{"compound": "amorphous phase of In-Ga-Zn-O with 1:4:1 cation stoichiometry", "system": "Ga atom (bonded to 4 O; 3.33 Å from the defect) at an O vacancy holding one H (charge -1; as H on metal; the missing O was bonded to 1 In and 2 Ga; nearest metals Ga at 1.7 Å, In at 1.8 Å, Ga at 2.3 Å, Ga at 3.2 Å and Ga at 3.3 Å)", "method": "LAK on r2SCAN geometries", "remark": "such values missed their lab check; a learned potential made the glass; metals trap two of the electrons, and in HSE06 such forms are almost never as stable as charge +1", "C_Q(⁷¹Ga) [MHz]": 18.3}
{"compound": "amorphous phase of In-Ga-Zn-O with 1:2:1 cation stoichiometry", "system": "Ga atom (bonded to 4 O; 3.17 Å from the defect) at an O vacancy holding two H (charge +2; as one H on metal and a hydroxyl; the missing O was bonded to 2 In, 1 Ga and 1 Zn; nearest metals Zn at 2.0 Å, Ga at 2.1 Å, In at 2.5 Å, In at 2.9 Å and Ga at 3.2 Å)", "method": "LAK on r2SCAN geometries", "remark": "such values missed their lab check; a learned potential made the glass", "C_Q(⁷¹Ga) [MHz]": -21.3}
{"compound": "InGaZnO4 (amorphous)", "system": "Ga atom (neighbours O at 1.83, 1.85, 1.86 and 1.87 Å; nearest metal Zn at 2.88 Å; 3.97 Å from the defect) at interstitial H (charge +1; as a hydroxyl; nearest metals In at 2.6 Å, Ga at 2.7 Å, Zn at 2.7 Å, Zn at 2.8 Å and Ga at 3.0 Å)", "method": "HSE06 on r2SCAN geometries", "remark": "such values missed their lab check; a learned potential made the glass", "C_Q(⁷¹Ga) [MHz]": -12.1, "η (EFG)": 0.47}
{"compound": "amorphous phase of In-Ga-Zn-O with 2:3:1 cation stoichiometry", "system": "Ga atom (bonded to 4 O; 3.42 Å from the defect) at an O vacancy holding one H (charge -1; as H on metal; the missing O was bonded to 2 In, 1 Ga and 1 Zn; nearest metals In at 1.5 Å, In at 1.8 Å, In at 2.6 Å, In at 2.8 Å and Ga at 3.4 Å)", "method": "r2SCAN", "remark": "such values missed their lab check; a learned potential made the glass; metals trap two of the electrons, and in HSE06 such forms are almost never as stable as charge +1; the sign means little, as η is near 1", "C_Q(⁷¹Ga) [MHz]": -14.8, "η (EFG)": 0.93}
{"compound": "amorphous phase of In-Ga-Zn-O with 1:1:4 cation stoichiometry", "system": "Ga atom (neighbours O at 1.85, 1.86 and 1.88 Å; H at 1.60 Å; nearest metal In at 2.97 Å; 1.6 Å from the defect) at an O vacancy holding one H (charge -1; as H on metal; the missing O was bonded to 1 In, 1 Ga and 1 Zn; nearest metals Ga at 2.0 Å, In at 2.1 Å, Zn at 2.4 Å, In at 3.2 Å and Zn at 3.5 Å)", "method": "LAK on r2SCAN geometries", "remark": "such values missed their lab check; a learned potential made the glass; it may ionize in a larger cell; metals trap two of the electrons, and in HSE06 such forms are almost never as stable as charge +1", "C_Q(⁷¹Ga) [MHz]": 12.9, "η (EFG)": 0.39}
{"compound": "amorphous phase of In-Ga-Zn-O with 2:1:2 cation stoichiometry", "system": "Ga atom (bonded to 4 O; 3.27 Å from the defect) at interstitial H (charge -1; as a hydroxyl; nearest metals Ga at 2.3 Å, In at 2.4 Å, In at 2.6 Å, Zn at 2.7 Å and In at 2.9 Å)", "method": "HSE06 on r2SCAN geometries", "remark": "such values missed their lab check; a learned potential made the glass; metals trap two of the electrons, and in HSE06 such forms are almost never as stable as charge +1; the sign means little, as η is near 1", "C_Q(⁷¹Ga) [MHz]": -26.0}
{"compound": "amorphous Ga-Zn oxide (Ga:Zn = 5:1)", "system": "Ga atom (bonded to 4 O at 1.82 to 1.87 Å), defect-free, quenched sample 2", "method": "r2SCAN with semicore states", "remark": "such values missed their lab check; a learned potential made the glass", "C_Q(⁷¹Ga) [MHz]": 22.5}
{"compound": "amorphous Ga-Zn oxide (Ga:Zn = 1:2)", "system": "Ga atom (bonded to 4 O; to 5 O without the defect; 2.36 Å from the defect) at an O vacancy (charge +2; the missing O was bonded to 2 Ga and 2 Zn; nearest metals Zn at 1.6 Å, Zn at 2.1 Å, Ga at 2.4 Å, Ga at 2.9 Å and Zn at 3.1 Å)", "method": "HSE06 on r2SCAN geometries", "remark": "such values missed their lab check; a learned potential made the glass; includes a lasting rearrangement of the glass", "C_Q(⁷¹Ga) [MHz]": 13.1}
{"compound": "a-InGaO (In:Ga = 2:1)", "system": "Ga atom (bonded to 4 O; 4.00 Å from the defect) at an O vacancy holding two H (charge +2; as one H on metal and a hydroxyl; the missing O was bonded to 3 In and 1 Ga; nearest metals In at 2.1 Å, Ga at 2.1 Å, In at 2.4 Å, In at 2.6 Å and In at 3.3 Å)", "method": "HSE06 on r2SCAN geometries", "remark": "such values missed their lab check; a learned potential made the glass", "C_Q(⁷¹Ga) [MHz]": 9.2}
{"compound": "amorphous phase of In-Ga-Zn-O with 3:1:2 cation stoichiometry", "system": "Ga atom (bonded to 4 O at 1.80 to 1.89 Å), defect-free, melt-quenched sample 7", "method": "LAK on r2SCAN geometries", "remark": "such values missed their lab check; a learned potential made the glass", "C_Q(⁷¹Ga) [MHz]": 5.4}
{"compound": "amorphous In-Ga oxide (In:Ga = 1:1)", "system": "Ga atom (with a share of the trapped electrons; neighbours O at 1.86, 1.91 and 1.93 Å; nearest metal Ga at 2.43 Å; 2.97 Å from the defect) at interstitial H (charge -1; as a hydroxyl; nearest metals Ga at 2.4 Å, In at 2.6 Å, Ga at 2.9 Å, Ga at 3.0 Å and Ga at 3.1 Å)", "method": "r2SCAN", "remark": "such values missed their lab check; a learned potential made the glass; metals trap two of the electrons, and in HSE06 such forms are almost never as stable as charge +1; includes a lasting rearrangement of the glass; the sign means little, as η is near 1", "C_Q(⁷¹Ga) [MHz]": 16.8, "η (EFG)": 0.94}
{"compound": "amorphous phase of In-Ga-Zn-O with 1:3:6 cation stoichiometry", "system": "Ga atom (bonded to 4 O at 1.82 to 1.92 Å), defect-free, melt-quenched sample 1", "method": "HSE06 on r2SCAN geometries", "remark": "such values missed their lab check; a learned potential made the glass", "C_Q(⁷¹Ga) [MHz]": 27.7}
{"compound": "amorphous Ga2O3", "system": "Ga atom (bonded to 4 O; 2.46 Å from the defect) at interstitial H (charge +1; as a hydroxyl; nearest metals Ga at 2.4 Å, Ga at 2.5 Å, Ga at 2.8 Å, Ga at 3.3 Å and Ga at 3.3 Å)", "method": "LAK on r2SCAN geometries", "remark": "such values missed their lab check; a learned potential made the glass; includes a lasting rearrangement of the glass", "C_Q(⁷¹Ga) [MHz]": -27.6}
{"compound": "amorphous phase of In-Ga-Zn-O with 1:3:2 cation stoichiometry", "system": "Ga atom (neighbours O at 1.78, 1.83, 1.88 and 2.04 Å; nearest metal Ga at 2.85 Å; 3.0 Å from the defect) at an O vacancy (charge +2; the missing O was bonded to 1 In and 2 Ga; nearest metals Ga at 2.2 Å, In at 2.6 Å, Ga at 3.0 Å, Zn at 3.4 Å and In at 3.5 Å)", "method": "HSE06 on r2SCAN geometries", "remark": "such values missed their lab check; a learned potential made the glass; includes a lasting rearrangement of the glass", "C_Q(⁷¹Ga) [MHz]": 32.7, "η (EFG)": 0.28}
{"compound": "amorphous phase of In-Ga-Zn-O with 4:2:3 cation stoichiometry", "system": "Ga atom (neighbours O at 1.87, 1.89, 1.93 and 1.94 Å; H at 1.81 Å; nearest metal In at 3.02 Å; 1.81 Å from the defect) at interstitial H (charge -1; as H on metal; nearest metals Ga at 1.8 Å, In at 1.8 Å, Zn at 2.5 Å, In at 2.8 Å and Ga at 2.8 Å)", "method": "r2SCAN", "remark": "such values missed their lab check; a learned potential made the glass; usually not the lowest form at this charge", "C_Q(⁷¹Ga) [MHz]": -12.1, "η (EFG)": 0.39}
{"compound": "a-GaZnO (Ga:Zn = 2:1)", "system": "Ga atom (bonded to 4 O at 1.81 to 1.92 Å), defect-free, melt-quenched sample 1", "method": "r2SCAN", "remark": "such values missed their lab check; a learned potential made the glass", "C_Q(⁷¹Ga) [MHz]": 16.2, "η (EFG)": 0.08}
{"compound": "amorphous In-Ga oxide (In:Ga = 1:2)", "system": "Ga atom (bonded to 4 O; to 5 O without the defect; 3.70 Å from the defect) at interstitial H (charge -1; as H on metal; nearest metals In at 1.8 Å, Ga at 2.1 Å, Ga at 3.1 Å, Ga at 3.4 Å and Ga at 3.7 Å)", "method": "r2SCAN", "remark": "such values missed their lab check; a learned potential made the glass; usually not the lowest form at this charge", "C_Q(⁷¹Ga) [MHz]": -22.0, "η (EFG)": 0.88}
{"compound": "amorphous phase of In-Ga-Zn-O with 2:2:1 cation stoichiometry", "system": "Ga atom (bonded to 4 O; 2.51 Å from the defect) at interstitial H (charge -1; as H on metal; nearest metals Ga at 1.5 Å, Ga at 2.5 Å, In at 2.6 Å, In at 3.0 Å and In at 3.1 Å)", "method": "LAK on r2SCAN geometries", "remark": "such values missed their lab check; a learned potential made the glass; usually not the lowest form at this charge; includes a lasting rearrangement of the glass; the sign means little, as η is near 1", "C_Q(⁷¹Ga) [MHz]": 15.3}
{"compound": "amorphous phase of In-Ga-Zn-O with 3:1:1 cation stoichiometry", "system": "Ga atom (with a share of the trapped electrons; neighbours O at 1.85, 1.86 and 1.90 Å; nearest metal Ga at 2.34 Å; 5.69 Å from the defect) at interstitial H (charge -1; as a hydroxyl; nearest metals Ga at 2.5 Å, In at 2.7 Å, In at 3.0 Å, In at 3.0 Å and In at 3.3 Å)", "method": "LAK on r2SCAN geometries", "remark": "such values missed their lab check; a learned potential made the glass; it may ionize in a larger cell; metals trap two of the electrons, and in HSE06 such forms are almost never as stable as charge +1; includes a lasting rearrangement of the glass; the sign means little, as η is near 1", "C_Q(⁷¹Ga) [MHz]": -11.0, "η (EFG)": 0.94}
{"compound": "a-InGaO (In:Ga = 1:5)", "system": "Ga atom (bonded to 4 O at 1.84 to 1.94 Å), defect-free, melt-quenched sample 2", "method": "HSE06 on r2SCAN geometries", "remark": "such values missed their lab check; a learned potential made the glass", "C_Q(⁷¹Ga) [MHz]": 13.0}
{"compound": "amorphous phase of In-Ga-Zn-O with 2:1:1 cation stoichiometry", "system": "Ga atom (neighbours O at 1.82, 1.88 and 1.88 Å; H at 1.63 Å; nearest metal Zn at 3.15 Å; 1.63 Å from the defect) at an O vacancy holding one H (charge -1; as H on metal; the missing O was bonded to 2 Ga and 1 Zn; nearest metals Ga at 1.7 Å, Ga at 1.9 Å, Zn at 2.4 Å, Ga at 2.6 Å and Ga at 3.7 Å)", "method": "HSE06 on r2SCAN geometries", "remark": "such values missed their lab check; a learned potential made the glass; the structure isn't a minimum in HSE06; metals trap two of the electrons, and in HSE06 such forms are almost never as stable as charge +1", "C_Q(⁷¹Ga) [MHz]": -14.2, "η (EFG)": 0.81}